We ran r2SCAN on Lu7Pt16Cu8Be [P4/mmm] and found that its elastic shear modulus is 71 GPa and its Young's modulus is 187 GPa.